DFT results

| Crystal | Symmetry | Case | Functional | Remark | Result |
|---|---|---|---|---|---|
| MgCdSe2 | P-4m2, tetragonal | missing Cd atom | HSE06 | further charges may be stable | (2+/0) thermodynamic transition level above the valence band edge 0.77 eV; (2+/0) thermodynamic transition level below the conduction band edge 1.73 eV; (0/2-) thermodynamic transition level above the valence band edge 1.14 eV; (0/2-) thermodynamic transition level below the conduction band edge 1.36 eV |
| CaF2 | Fm-3m | O on F's site next to interstitial F | HSE06 | O_F–F_i(+2) has rearranged away from the named sites; shallow levels aren't counted | highest stable charge state 2 e |
| FeRh2S4 | Fd-3m | (110) surface, ending in FeRhS2 over S | r²SCAN | - | vacuum work function 5.38 eV |
| Ca5Au2 | C2/c, monoclinic | (100) surface plane, Ca-terminated, with Au beneath | r²SCAN | - | outward shift δz of outer Ca atoms with respect to mid-slab -0.15 Å |
| AgZnAlF6 | P-31c | Pm on Ag's site | r2SCAN with HSE06 band edges | further charges may be stable | number of unpaired non-4f electrons (q = +2) 0.00; number of unpaired non-4f electrons (q = +1) 1 |
| Na(H3PO4)(H2PO4) | P21/c | (100) surface, ending in H over H and O, from the bulk band edges | HSE06 | - | E_vac − E_CBM 1.64 eV |
| LuCo2Ge2 | I4/mmm, tetragonal | (101) surface plane, Co-terminated, with Ge beneath | r²SCAN | - | vacuum work function 4.79 eV |
| ScTa2S6 | C2/m | - | r2SCAN+rVV10 | - | closest Ta–S contact distance 2.37 Å; closest Sc–S contact distance 2.54 Å |
| Co2Si-type Ni2Ge | - | (100) surface plane, Ni-terminated, with Ni and Ge beneath | r²SCAN | - | vacuum work function 4.80 eV |
| Rb2NaHoF6 | I4/m | Rb vacancy | r2SCAN with HSE06 band edges | further charges may be stable; 4f levels left out | (0/-) thermodynamic transition level above the valence band edge 2.50 eV; (0/-) thermodynamic transition level below the conduction band edge 6.39 eV |
| Al4CO4 | Cmc21 | neutral C vacancy, C-rich | r²SCAN | - | change in total magnetic moment 0.0 μB |
| Li2CuAs | P63/mmc, hexagonal | (10-10) surface plane, terminated by half a layer of Cu, with Li2As beneath | r²SCAN | - | outward shift δz of outer Cu atoms with respect to mid-slab -0.37 Å |